Computed values

Formula & Symmetry & System & Method & Remark & Result \\
\hline
theta-Al2O3 & - & (H_i + V_O) complex, charge +1, at a 3-fold site of O, Cs symmetry, local vibrational mode: the only one, mainly a stretch of Al-H & r²SCAN & the H fills the vacancy & harmonic frequency shift on replacing the defect's hydrogen with deuterium -432.3 cm^-1; H/D wavenumber ratio in the harmonic approximation on deuteration of the defect 1.390 \\
amorphous 1:2:1 indium-gallium-zinc oxide & - & O atom (neighbours Zn at 1.94 Å (which has 4 O), Ga at 1.99 Å (4 O), In at 2.10 Å (4 O), Zn at 2.11 Å (5 O); 2.41 Å from the defect) at an O vacancy (charge +2; the missing O was bonded to 1 In, 1 Ga and 1 Zn; nearest metals Zn at 2.5 Å, In at 2.8 Å, Ga at 2.9 Å, Ga at 3.2 Å and Zn at 3.3 Å) & r2SCAN with a full core hole & such values missed their lab check; a learned potential made the glass & O K-edge onset energy relative to that of the same atom in the defect-free cell -0.19 eV; shift in the center of gravity of the O K-edge absorption relative to the same atom without the defect -0.15 eV \\
amorphous 1:4:1 indium-gallium-zinc oxide & - & In atom (with a share of the trapped electrons; neighbours O at 2.07, 2.10, 2.11 and 2.21 Å; nearest metal Ga at 2.61 Å; 4.79 Å from the defect) at interstitial H (charge -1; as a hydroxyl; nearest metals Ga at 2.5 Å, Ga at 2.6 Å, In at 2.8 Å, Ga at 2.8 Å and Ga at 3.6 Å) & HSE06 ΔSCF on r2SCAN geometries & not checked against measurements; a learned potential made the glass; metals trap two of the electrons, and in HSE06 such forms are almost never as stable as charge +1; without the cell's charged background, about 0.2 eV higher per unit of positive charge & XPS chemical shift ΔEb of the In 3d level relative to its mean in the defect-free film -0.20 eV \\
amorphous SiO2 slab bearing 4.1 OH per square nanometer of surface & - & band of the bend of OH bonded to Si (mixed with the antisymmetric N-C stretch of CH3 bonded to N; rock of CH3 bonded to N; the higher in wavenumber of 2 such; 2 modes per cell) at the reacting site before the step O-H* + O-Hf(C5H5)(NMe2)2* → (O)2Hf(C5H5)(NMe2)* + HNMe2 (earlier: HfCp(NMe2)3 binds at O-H and loses NMe2 as HNMe2), in-plane cell area of 1.5 nm² & r2SCAN+rVV10 & such values missed their lab check in r2SCAN+rVV10; one small patch, and a learned potential made the glass & intensity-weighted mean harmonic frequency 1144 cm^-1 \\
Ti2AlN & P63/mmc & Cr migration by the interstitial mechanism & r²SCAN & - & local magnetic moment on Cr in the most stable configuration 2.93 μB; relaxation volume in the lowest-energy state 12.3 Å^3; minimum Cr-Al distance in the ground state 2.29 Å; minimum Cr-Ti distance in the ground state 2.54 Å \\
In-Ga-O in the amorphous phase (In:Ga at. ratio 1:1) & - & In atom (bonded to 5 O; 3.34 Å from the defect) at an O vacancy holding one H (charge +1; as H on metal; the missing O was bonded to 3 In and 1 Ga; nearest metals In at 2.5 Å, In at 2.5 Å, In at 2.7 Å, Ga at 2.7 Å and In at 3.0 Å) & LAK on r2SCAN geometries & such values missed their lab check, which had only other elements; a learned potential made the glass; includes a lasting rearrangement of the glass & quadrupole coupling constant C_Q of ¹¹⁵In 294 MHz \\
P-4m2 phase of GaAlAs2 in which silicon substitutes for 6.25% of the arsenic atoms (1.4×10²¹ dopants per cm³) & - & ordered alloy, periodic dopants in charge state q = 0, undoped lattice parameters from r2SCAN, w/o SOC & r²SCAN & the same calculation in HSE06 missed its lab check & rigid-band c-axis hole optical mass of the dopant-free host at the same carrier concentration 0.510 m_0; m_opt,⊥c of the pristine host under rigid-band hole doping to the same carrier concentration 0.510 m_0 \\
In-Ga-O in the amorphous phase (In:Ga at. ratio 2:1) & - & O atom (bonded to 3 In and 1 Ga at 1.93 to 2.26 Å), no defects, quench #4 & LAK on r2SCAN geometries & such values missed their lab check; a learned potential made the glass & ¹⁷O QCC (C_Q) -2.22 MHz \\
first transition state in aqueous cleavage of the Si-N bond of Si(NHSiH3)2(NH2)-NHSiH3 (cluster model of silicon nitride) by HF with HCl & - & 3 further explicit waters, etchant at 1 mol/L, its parts already together, associative path; at this point: Si-F forms and H transfer & B3LYP-D4/C-PCM & - & interatomic distance r(Si-N) for the bond to the departing group 1.711 Å; imaginary frequency (absolute value) 106 cm^-1; internuclear distance of the nascent Si–F bond 2.424 Å; angle between the forming bond and the leaving-group bond 78 degrees \\
bare Cu(110) & - & Cl atom (bonded to 2 Cu of the surface) of the adsorbed product of the step SiH2Cl2 → SiH2Cl* + Cl*, coverage 0.93 per nm² & r2SCAN ΔSCF on r2SCAN+rVV10 geometries & not checked against measurements; the product may have lower forms & Cl 2p3/2 BE shift (after adding the work function of the surface without adsorbates, reference: Cl attached to Si in SiH2Cl2 vapor) -3.95 eV; Cl 2p3/2 BE shift, initial-state part (adsorbate-free surface WF added, reference: Cl bonded to Si in gas-phase SiH2Cl2) -0.84 eV; Cl 2p3/2 BE shift due to final-state effects, referenced to Cl bound to Si in SiH2Cl2 vapor (WF of the adsorbate-free surface added to the BE) -3.11 eV \\
amorphous InGaZnO4 quenched at 270 K/ps & - & nearest metal to an H on metal at an O vacancy holding one H (charge -1; with two electrons trapped on metals) & r2SCAN ΔSCF & not checked against measurements; a learned potential made the glass; without the cell's charged background, about 0.2 eV higher per unit of positive charge; most sites may ionize in a larger cell; some sites aren't minima in HSE06; some sites include a lasting rearrangement of the glass; most sites are probably less stable than at charge +1 & Ga 2p core-level shift (CLS) averaged over 14 Ga sites and referenced to the mean Ga binding energy in the defect-free film -0.16 eV; ΔEB(Ga 2p) relative to the Ga average in the defect-free film (minimum of 14 Ga sites) -0.75 eV; Ga 2p BE shift vs. the defect-free film's Ga mean (highest of 14 sites occupied by Ga) 0.11 eV; mean core-level binding-energy shift ΔEB of Ga 2p (4 sites bonded to 4 O and 1 H, zero at the Ga average of the defect-free film) -0.13 eV \\
Sc-doped m-Hf0.75Zr0.25O2 (P21/c), 6.25 cat% Sc, with 1.56% compensating O vacancies & - & stress-free, Hf23Zr7Sc2O63 SQS supercell, one configuration & HSE06 on r2SCAN+rVV10 geometries & not checked against measurements & total energy relative to the ferroelectric orthorhombic phase (Pca21) -68.4 meV per formula unit \\
gaseous GaMe3(thf) & - & name: trimethyl(tetrahydrofuran)gallium & G0W0@ωB97X-D3(BJ)//ωB97X-D3(BJ) & not checked against measurements & IE of occupied level 8, numbered from the top with degenerate levels merged 15.0 eV; IE of occupied level 9, numbered from the top with degenerate levels merged 15.6 eV; IE of occupied level 10, numbered from the top with degenerate levels merged 15.7 eV; IE of occupied level 11, numbered from the top with degenerate levels merged 17.7 eV; IE of occupied level 12, numbered from the top with degenerate levels merged 20.4 eV; IE of occupied level 13, numbered from the top with degenerate levels merged 20.4 eV \\
Ge vacancy defect near the (001) Ge/GeO2 interface & - & 0.9 Å into the Ge from interface 1, at a site bonded to 2 Ge + 2 O & TASK & one site in one model; one charge is only metastable; the defect moves or rebonds away from this site; includes a wider rearrangement of the stack; the carrier is trapped on other atoms nearby; not converged with the cell's size; the same calculation in HSE06 missed its lab check & 0/-1 trap level above the germanium valence band edge 1.05 eV \\
rock-salt MgO & - & (V_Mg + B_Mg) complex, charge 0, spin 1/2, about Cs symmetry, nucleus: Mg with 6 O at 2.03 to 2.14 Å, 2.14 Å from the atom with the most spin, mean of 2 alike, the lower in isotropic coupling's size of 2 such & PBEsol on HSE06 geometries & HSE06, which gave the structure, may spread the hole too far & ²⁵Mg quadrupolar coupling constant CQ -3.49 MHz; net spin within the atom's Voronoi cell -0.003 electrons \\
F diffusion toward the bulk at the N-terminated (10-11) face of ε-phase TaN & - & initial state: most stable surface site, final state: most stable subsurface site down to 2.15 Å, moving atom: the most weakly adsorbed of 4 F per cell (4.8 nm⁻²), others remain adsorbed & rev-vdW-DF2 + harmonic transition-state theory & not checked against measurements; the saddle leads to a state with a displaced host atom & common logarithm of the first-order rate constant (s⁻¹) at 200 °C -35.5; common logarithm of the first-order rate constant (s⁻¹) at 300 °C -27.0; common logarithm of the first-order rate constant (s⁻¹) at 400 °C -21.1 \\
monoclinic ZrO2 & - & (H_i + Hf_Zr) complex, charge +1, atom: Hf with 7 O at 2.07 to 2.18 Å and 1 H at 2.35 Å, part of the defect & r²SCAN & - & ground-state q_Bader(Hf) 2.64 e \\
reaction COOH* → CO* + OH* on Al-terminated D0₂₃-ZrAl3(110) & - & - & optB88-vdW//rev-vdW-DF2 & not checked against measurements & energy of reaction with all species adsorbed separately -0.83 eV \\
thermal ALD of CuAl2 on Al/Cu-terminated θ-CuAl2(101) from Cu(P(CH3)3)(acac), then Al(CH3)2Cl, then H2 & - & doses: 10 Pa for 2 s then 100 Pa for 10 s then 100 Pa for 10 s, with 5 s purges, acac: acetylacetonate & a mean-field microkinetic model on RPBE//rev-vdW-DF2 (worse than guessing on published processes) & this model missed its lab check; growth from the precursor alone may be false; the precursor already loosens a ligand as it lands; the model has no sink for the precursor's carbon, so any that stays limits growth; saturation is unsure, as dense layers rebuild the surface; no growth of CuAl2, with solid Al2O3 favoured; that may be false, as this functional puts deposition too far uphill; the co-reactant alone keeps depositing its own metal & net Al atom uptake per ALD cycle at 400 °C 0.00 atoms/nm²; net Cu atom uptake per ALD cycle at 400 °C 0.00 atoms/nm² \\
5-coordinate surface site on α-AlF3(01-12) & - & ligand transfer F* + BCl3 → Cl* + BFCl2, which hands Cl to a top Al atom (originally bonded to 5 F; already with 1 Cl in place of as many F), surface area of 1.92 nm² per cell & HSE06-D3(BJ)//r2SCAN+rVV10 & not checked against measurements; other bonds change too & reactant adsorption energy before reaction (negative means binding) -0.71 eV \\
unfunctionalized NiAl(110) & - & ordered monolayer of the sulfonic acid C4H10O3S (R-SO3H → RSO3* + ½ H2, R = butyl) & BEEF-vdW on rev-vdW-DF2 geometries & this kind of calculation missed its lab check & packing density with the lower energy per molecule (3.46 vs. 4.33) 3.46 molecules/nm² \\
interstitial O near the interface of HfO2/SiO2 on Si(001) & - & 0.1 Å into the amorphous SiO2 from interface 2, the first interface of SiO2 with HfO2, bonded to 1 Hf + 1 O + 1 Si at charge 0, bonded to 1 Hf + 1 Si at charge -2 & HISS & one site in one model; one charge is only metastable; its depth differs with its charge; the same calculation in HSE06 missed its lab check & 0/-1 trap level above the silicon valence band edge -0.33 eV \\
short-circuited IrAl(110)/Hf0.5Zr0.5O2(001)/IrAl(110) capacitor with a ferroelectric Pca2_1 film & - & 8 cation planes thick, ordered alloy, CsCl-type IrAl strained to fit the film, abrupt single-domain model, polarization counted from cubic fluorite, polarized from bottom to top, with one O moved from the film's outermost layer into the electrode at the top interface, one per 79 Å², neutral cell & r2SCAN+rVV10 & this method missed its lab check; an electrode reconstructed; the defect may be spread over several sites & E(O moved into electrode) − E(O on its original site) 3.44 eV \\
reaction Ni(iPr-amd)2* → Ni(CH3CH(CH3)NC(CH2)NCH(CH3)CH3)(iPr-amd)* + H* on Ni/Si-terminated NiSi(111) precovered with 0.6 iPr-amd per nm² & - & 1.54 nm² cell, iPr-amd: N,N'-diisopropylacetamidinate & harmonic transition-state theory on r2SCAN+rVV10//rev-vdW-DF2 & the same calculation in rev-vdW-DF2 missed its lab check on clean surfaces' barriers; the surface itself rearranges; may be too fast, as any rise to the separated fragments isn't counted & log10 of the forward rate coefficient in s⁻¹ at 200 °C 1.4; log10 of the forward rate coefficient in s⁻¹ at 300 °C 3.5; log10 of the forward rate coefficient in s⁻¹ at 400 °C 5.0 \\
rock salt AlN with Li on 2.08% of the cation sites and Ti on 4.17% of the cation sites & - & stress-free, one quasi-random Al45Ti2LiN48 cell & r2SCAN+rVV10 & - & effective coordination of N atoms 6.0; mean bond distance of N to its bonded neighbours 2.022 Å \\
gas-phase dissociative electron attachment e⁻ + W(CO)5(NCMe) → W(CO)4(NCMe)⁻ + CO & - & NCMe: acetonitrile & ωB97M-V//ωB97X-D3(BJ) & not checked against measurements & 0 K thermochemical threshold energy 0.26 eV \\
V_O near the a-Hf0.5Zr0.5O2/a-SiO2 interface & - & 1.9 Å into the amorphous Hf0.5Zr0.5O2 from interface 1, total charge +1, reaction: H in the O vacancy → the vacancy + H on a nearby anion & r2SCAN + transition-state theory with a kT/h prefactor & one path at one site in one model; the products have a lower arrangement; not checked against measurements & log10 kr (s⁻¹, ZPE-corrected, T = 125 °C) 10.8; log10 kr (s⁻¹, ZPE-corrected, T = 400 °C) 11.9 \\
glassy In2O3 & - & O atom (bonded to 4 In; 3.92 Å from the defect) at interstitial H (charge -1; as a hydroxyl; nearest metals In at 2.5 Å, In at 2.6 Å, In at 2.6 Å, In at 2.7 Å and In at 3.0 Å) & r²SCAN & such values missed their lab check; a learned potential made the glass; it may ionize in a larger cell; metals trap two of the electrons, and in HSE06 such forms are almost never as stable as charge +1; includes a lasting rearrangement of the glass & ¹⁷O QCC (C_Q) 1.71 MHz; η (EFG) 0.67 \\
Si3H8* dissociation to SiH3SiH2SiH2* + H* on the (10-12) face of Si-terminated NbSi2 carrying 7.8 CH3 per nm² & - & in-plane cell area 1.53 nm² & optB88-vdW//rev-vdW-DF2 & the same calculation in rev-vdW-DF2 missed its lab check on clean surfaces' barriers; the surface itself rearranges; an adsorbed state may be short-lived; may include a further rebuilding of the surface; getting through the layer probably has a higher barrier & Ea,rev (from separately adsorbed products) 0.39 eV \\
In-Zn-O in the amorphous phase (In:Zn at. ratio 2:1) & - & 17 O atoms (those within 4 Å of the defect) at an O vacancy holding two H (charge 0; as two H on metals; the missing O was bonded to 1 In and 2 Zn; nearest metals Zn at 2.0 Å, In at 2.1 Å, Zn at 2.3 Å, In at 3.4 Å and In at 3.4 Å) & r²SCAN & not checked against measurements; a learned potential made the glass & mean O 1s ΔBE (initial state, same atoms, defective minus defect-free) -0.11 eV \\
otherwise clean GaAs(110) & - & reaction AsH2C(CH3)3(g) + CH3* → AsHC(CH3)3* + CH4(g) (exchange with a surface group; the molecule's H atom bonds to the surface group's C atom, and the rest of the molecule stays on the surface) at a surface Ga atom, a neighbouring As bears H, 1.35 nm² cell & HSE06-D3(BJ)//r2SCAN+rVV10 & not checked against measurements & barrier height referenced to the adsorbed state 1.27 eV; ΔE‡ measured from the infinitely separated reactants -0.09 eV; reverse barrier from the adsorbed products 1.24 eV \\
amorphous Ga-Zn oxide (Ga:Zn = 2:1) & - & Ga atom (bonded to 5 O; 3.78 Å from the defect) at interstitial H (charge -1; as a hydroxyl; nearest metals Zn at 2.3 Å, Ga at 2.5 Å, Ga at 3.1 Å, Zn at 3.4 Å and Ga at 3.4 Å) & HSE06 on r2SCAN geometries & such values missed their lab check; a learned potential made the glass; metals trap two of the electrons & ⁷¹Ga C_Q -11.1 MHz \\